## Ag (Fm-3m), +3% shear strain between [110] and [001]
AM05 results
remark: doubtful
energy relative to the unstrained cell: 1.803 meV/atom